At the DFT (PBEsol) level, copper replacing vanadium (Cu(V)) in palmierite-type Sr₃V₂O₈ (1 out of 4) (remark: doubtful: the moment doesn't fit the electron count, so bands are partly filled on this k-mesh) shows a net spin magnetisation per cell of 1.875 Bohr magnetons and a maximum local spin moment of 0.600 Bohr magnetons.
According to SevenNet-l3i5+D3(BJ) (machine-learned potential), the (100) surface of YHOSe in P21/m (5.1 Å film) has a surface energy σ of 0.59 J m⁻².
At the DFT (r2SCAN) level, titanium replacing hafnium (Ti(Hf)) (site 2 of 3) in Hf₃Ta₂NbC₆ in No. 156 (1 out of 9) shows a cell parameter a of 3.207 Å, a c lattice constant of 15.71 Å, a mean distance between the dopant and its 6 nearest neighbours of 2.250 Å and a relative change in mean atomic volume of -0.969 %.
At the DFT (r2SCAN) level, Y₃TaO₇ in No. 2 shows a computed largest eigenvalue gap in the neighborhood of the Fermi level of 4.141 eV and a computed HOMO-LUMO energy gap ΔE_HL of 4.141 eV.